DFT results

At the HSE06 level, the Va_Al-S_N associate in wurtzite aluminum nitride (total magnetic moment 3 μB for q = +1 and 2 μB for q = 0) (remark: the spin is unsure; the carrier changes its orbital on the way; such barriers missed their lab check, and real ones can be far lower) shows a classical hole trapping barrier from configuration-coordinate potential energy curves, defect charge 0 before capture of 0.23 eV and an activation barrier for capture of a hole at charge 0, Marcus model of 0.23 eV.
At the HSE06 level, the Ge_Ga-F_N associate in wurtzite gallium(III) nitride (total magnetic moment 1 μB for q = +2 and 0 μB for q = +1) (remark: one charge is never the lowest (negative U); the pair isn't bound at some charges; from an extrapolated curve; such barriers missed their lab check, and real ones can be far lower) shows a ΔEb for electron capture, q = +2 (classical, from potential energy curves along the configuration coordinate) of 0.21 eV.
At the HISS level, the Va_O-Ga_Hf associate in ordered Hf0.5Zr0.5O2 (space group Pc, monoclinic) (O site, CN = 2 Hf + 1 Zr, ⟨d⟩ = 2.11 Å, M = 1 μB (q = 0) and 0 μB (q = -1)) (remark: one charge is never the lowest (negative U); one vibration describes it poorly; such barriers missed their lab check, and real ones can be far lower) shows a ΔEb for electron capture, q = 0 (classical, from potential energy curves along the configuration coordinate) of 0.25 eV and a Marcus barrier for electron capture in charge state 0 of 0.07 eV.
According to HISS, Zr on Si's site next to a vacancy of Si in alpha-quartz SiO2 (space group P3221) (net spin 0 μB at charge 0 and 1 μB at charge -1) (remark: a lower electronic state was found; the carrier changes its orbital on the way; one vibration describes it poorly; from an extrapolated curve; such barriers missed their lab check, and real ones can be far lower) has a ΔEb for electron capture, q = 0 (classical, from potential energy curves along the configuration coordinate) of 0.00 eV.
According to DD-r2SCAN, the Sb_Si-Pt_Si associate in diamond cubic silicon (space group Fd-3m, cubic) (total magnetic moment 0 μB for q = +1 and 1 μB for q = 0) (remark: from an extrapolated curve; such barriers missed their lab check, and real ones can be far lower) has a ΔEb for electron capture, q = +1 (classical, from potential energy curves along the configuration coordinate) of 0.50 eV and a classical hole trapping barrier from configuration-coordinate potential energy curves, defect charge 0 before capture of 0.25 eV.
According to r²SCAN, Sr_Hf in hafnia (space group Pca2_1, orthorhombic) (total magnetic moment 0 μB for q = 0 and 1 μB for q = -1) (remark: one charge is never the lowest (negative U); such barriers missed their lab check, and real ones can be far lower) has a classical hole trapping barrier from configuration-coordinate potential energy curves, defect charge -1 before capture of 0.44 eV.
At the DD-r2SCAN level, Ca_Y in cubic yttria (space group Ia-3, cubic) (Y site with O coordination number 6 and average bond distance 2.28 Å, supercell moment 1 μB for charge 0, 0 μB for charge -1) (remark: the same atoms are lower as another defect; the host also self-traps holes; from an extrapolated curve; such barriers missed their lab check, and real ones can be far lower) shows a classical hole trapping barrier from configuration-coordinate potential energy curves, defect charge -1 before capture of 0.01 eV and an activation barrier for capture of a hole at charge -1, Marcus model of 0.00 eV.
According to r²SCAN, Co_Al in α-aluminum oxide (total magnetic moment 1 μB for q = +1 and 0 μB for q = 0) (remark: such barriers missed their lab check, and real ones can be far lower) has a classical hole trapping barrier from configuration-coordinate potential energy curves, defect charge 0 before capture of 0.00 eV and an activation barrier for capture of a hole at charge 0, Marcus model of 0.00 eV.
According to r²SCAN, Pd_Ti in rutile (titania) (total magnetic moment 0 μB for q = 0 and 1 μB for q = -1) (remark: depends on the cell's size; from an extrapolated curve; such barriers missed their lab check, and real ones can be far lower) has a ΔEb for electron capture, q = 0 (classical, from potential energy curves along the configuration coordinate) of 0.03 eV.
At the r²SCAN level, the Va_O-N_O associate in cubic indium(III) oxide (spin-polarized, total moment 1 μB at charge state +2 and 0 μB at charge state +1, not the lowest-energy structure but a metastable one at charge state +1) (remark: one charge is never the lowest (negative U); the host also self-traps holes; such barriers missed their lab check, and real ones can be far lower) shows a classical hole trapping barrier from configuration-coordinate potential energy curves, defect charge +1 before capture of 0.02 eV and an activation barrier for capture of a hole at charge +1, Marcus model of 0.02 eV.
At the HISS level, interstitial C in monoclinic ZrO2 (space group P21/c) (net spin 0 μB at charge +4 and 1 μB at charge +3, in a metastable form at charge +4) (remark: one charge is never the lowest (negative U); the host also self-traps holes; such barriers missed their lab check, and real ones can be far lower) shows a classical hole trapping barrier from configuration-coordinate potential energy curves, defect charge +3 before capture of 0.12 eV and an activation barrier for capture of a hole at charge +3, Marcus model of 0.13 eV.